First-principles data

- monoclinic HfO2 [P21/c], lanthanum replacing hafnium (La_Hf), total spin moment of 1 μB in the 0 charge state and 0 μB in the -1 charge state: HISS (remark: such values missed their lab check) emission width at 0 K (electron capture at charge 0) 0.64 eV
- monoclinic ZrO2, mercury replacing zirconium (Hg_Zr), total spin moment of 0 μB in the +2 charge state and 1 μB in the +1 charge state: HSE06 hybrid DFT (remark: such values missed their lab check) emission width at 0 K (electron capture at charge +2) 0.54 eV